DFT results

Crystal	Case	Functional	Remark	Bader charge of F (ground state) [e]	Range of the initial-state F 1s shifts over the like atoms (highest less lowest) [eV]
α-cristobalite SiO₂(101) surface with 4.9 single silanol groups per nm²	F atom (in F4HW; bonded to W; accepting an H bond from O; one of 4 alike) of the adsorbed product of the step O-WF5* + Si2H6 → O-WHF4* + SiH2(SiH3)F (earlier: WF6 binds at O-H and loses F as HF), surface coverage 0.61 nm⁻²	r2SCAN on r2SCAN+rVV10 geometries	the product may have lower forms	-0.62	0.41